Simulation summary

HSE06 ΔSCF on r2SCAN geometries gives an In atom (with a share of the trapped electrons; neighbours O at 2.09, 2.13, 2.24 and 2.31 Å; nearest metal Ga at 2.95 Å; 2.21 Å from the defect) at an O vacancy holding one H (charge -1; as H on metal; the missing O was bonded to 4 In; nearest metals In at 2.1 Å, In at 2.2 Å, In at 2.3 Å, In at 2.4 Å and Ga at 2.7 Å) in amorphous In-Ga-O with In:Ga = 2:1 (remark: not checked against measurements; a learned potential made the glass; it may ionize in a larger cell; metals trap two of the electrons, and in HSE06 such forms are almost never as stable as charge +1; without the cell's charged background, about 0.2 eV higher per unit of positive charge) an In 3d binding energy relative to the average for indium in the defect-free film of -0.82 eV.
r2SCAN+rVV10 gives holmium-doped Hf$_{0.5}$Zr$_{0.5}$O$_{2}$ in the polar Pca2_1 phase, Ho on 12.5% of cation sites with compensating V_O on 3.12% of O sites (stress-free, one Hf$_{14}$Zr$_{14}$Ho$_{4}$O$_{62}$ SQS, homogeneous ferroelectric reversal, oxygen shifting across the cation planes via the Pbcm phase) (remark: not checked against measurements) a ΔE$_{sw}$ (switching barrier) of 167.3 meV per formula unit, an energy of the polarization-reversed state with respect to the starting state, for a fixed dopant arrangement of 22.7 meV per formula unit and a ½ΔP on switching, c-axis component of 70.4 μC cm⁻².